Simulation summary

When an In atom (bonded to 6 O at 2.12 to 2.36 Å) (the higher in coupling of 2 such) in amorphous In-Ga mixed oxide with a molar In-to-Ga ratio of 3:1 (defect-free, quenched sample 6) is calculated with r2SCAN (remark: such values missed their lab check, which had only other elements; a learned potential made the glass), the quadrupole coupling C_Q of ¹¹⁵In is -125 MHz and the field-gradient asymmetry η is 0.74.

When CH3 loss from Al(acac)(CH3)2* giving Al(acac)(CH3)* + CH3* on Mo(321) (acac: acetylacetonate) is calculated with harmonic transition-state theory on r²SCAN+rVV10//rev-vdW-DF2 (remark: the same calculation in rev-vdW-DF2 missed its lab check on barriers), the log10 of the forward rate constant in s⁻¹ (200 °C) is 11.8, the log10 of the forward rate constant in s⁻¹ (300 °C) is 12.2, the log10 of the forward rate constant in s⁻¹ (400 °C) is 12.4 and the log10 of the backward rate constant in s⁻¹ (300 °C, per site at unit coverages) is 7.5.

We ran HSE06-D3(BJ)//r²SCAN+rVV10 on the reaction O-H* + Mg(EtCp)2 → O-Mg(EtCp)* + EtCpH (first ligand exchange) on α-cristobalite SiO2(101) with 4.9 single silanols per nm² (1.63 nm² cell) (remark: r2SCAN+rVV10 missed its lab check on barriers) and found that its activation barrier (from the adsorbed state) is 0.31 eV, its transition-state energy (relative to the separated reactants) is -0.79 eV and its reverse barrier (from the adsorbed products) is 0.66 eV.

We ran RPBE on diffusion of the interstitial B along the (114)[1-10] symmetric tilt grain boundary in C11b WSi2 (remark: not checked against measurements) and found that its migration barrier (along [1-10]) is 1.59 eV, its migration barrier (along [22-1]) is 1.59 eV, its migration barrier in the easiest direction minus the bulk's is 0.21 eV and its migration barrier in the easiest direction minus the bulk's, plus the segregation energy is -1.58 eV.

When the reaction O-H* + La(iPrCp)3 → O-La(iPrCp)2* + iPrCpH (first ligand exchange) on hydroxylated hexagonal La2O3(0001), with 10.0 OH per nm² (1.20 nm² cell) is calculated with HSE06-D3(BJ)//r²SCAN+rVV10 (remark: not checked against measurements), the adsorption energy before reaction (negative if bound) is -2.74 eV, the reaction energy (from the separated reactants to the separated products) is -1.41 eV, the reaction energy (from the separated reactants to the separated products, at the best site found) is -1.81 eV, the reaction energy (from the separated reactants to the adsorbed products, before desorption) is -2.24 eV and the desorption energy of the gaseous product is 0.83 eV.

We ran harmonic transition-state theory on rev-vdW-DF2 on the elementary step SiH2I2* → SiH2I* + I* on tetragonal MoSi2(112) (Si termination) with PF3 pre-adsorbed at 4.0 per nm² (1.24 nm² cell) (remark: this method missed its lab check on clean surfaces' barriers; the layer has a lower arrangement that the search missed; the surface itself rearranges; counts from the reactant's rearranged layer; the top may be too high, as its layer is in a higher form than the reactant's; the search may have missed a lower arrangement of the layer; any barrier to entering the layer is left out; only an estimate, as no saddle converged) and found that its log10 of the reaction probability per collision from the gas (300 °C, if the layer doesn't block it) is -4.0.

When the surface reaction AlI(a) → Al(a) + I(a) over Al/Co-terminated CoAl(110) precovered by O at 6.6 per nm² (0.91 nm² cell) is calculated with harmonic transition-state theory on rev-vdW-DF2 (remark: this method missed its lab check on clean surfaces' barriers; any barrier to entering the layer is left out), the log10 of the reaction probability per collision from the gas (300 °C, if the layer doesn't block it) is 0.0.

When the band of the Si-N stretch of NH2 bonded to Ru and Si (mixed with the motion of the slab's own bonds; one mode per cell) at the reacting site after the step Ru(dmbd)(CO)3 → Ru(dmbd)(CO)2* + CO (dmbd = 2,3-dimethylbutadiene) on β-Si3N4(0001) with 6.0 NH2/nm² and 6.0 NH/nm² (1.5 nm² cell) is calculated with r²SCAN+rVV10 (remark: the product may have lower forms), the mean length of the stretching bonds is 1.780 Å, the Cartesian force constant between the bond's two atoms (along the bond) is 14.5 eV/Å² and the share of the named motion in the band is 75 %.

We ran r2SCAN on a Ga atom (bonded to 4 O; to 5 O without the defect; 3.87 Å from the defect) at an O vacancy (charge 0; the missing O was bonded to 2 In and 2 Ga; nearest metals In at 1.9 Å, Ga at 1.9 Å, Ga at 2.4 Å, In at 2.4 Å and In at 3.6 Å) in amorphous multicomponent oxide with In, Ga and Zn cations in a mole ratio of 2:3:1 (remark: not checked against measurements; a learned potential made the glass; with the core hole its sign may differ) and found that its initial-state Ga 1s binding-energy shift (relative to its element's mean in the defect-free film) is 0.18 eV and its initial-state Ga 1s binding-energy shift (relative to the same atom without the defect) is -0.09 eV.

When ZrO2:Gd (12.5 cat%) in the monoclinic P21/c phase with compensating V_O on 3.12% of sites (clamped to the polar phase's (001) plane at +2% biaxial strain, in its own lowest orientation, one quasi-random Zr28Gd4O62 cell) is calculated with LDA (remark: not checked against measurements), the shortest edge of the pseudocubic cell is 5.145 Å, the middle edge of the pseudocubic cell is 5.166 Å and the longest edge of the pseudocubic cell is 5.333 Å.

When an O atom (bonded to 3 Ga; to 4 Ga without the defect; 2.73 Å from the defect) at an O vacancy holding two H (charge +2; as one H on metal and a hydroxyl; the missing O was bonded to 2 In and 1 Ga; nearest metals Ga at 1.9 Å, In at 2.3 Å, In at 2.4 Å, In at 3.4 Å and Ga at 3.5 Å) in amorphous In-Ga mixed oxide with a molar In-to-Ga ratio of 1:2 is calculated with LAK on r²SCAN geometries (remark: such values missed their lab check; a learned potential made the glass; includes a lasting rearrangement of the glass), the quadrupole coupling C_Q of ¹⁷O is 2.96 MHz.

We ran optB88-vdW//rev-vdW-DF2 on the reaction Co(EtCp)2* → Co(cyclo[C(CHCH3)CHCHCHCH])(EtCp)* + H* on Si-terminated CoSi2(111) precovered with 4.7 I per nm² (1.49 nm² cell) (remark: the same calculation in rev-vdW-DF2 missed its lab check on clean surfaces' barriers) and found that its energy of the transition state relative to the gas-phase reactant is -0.65 eV and its energy of the transition state less that on the clean surface, both relative to the gas is -0.08 eV.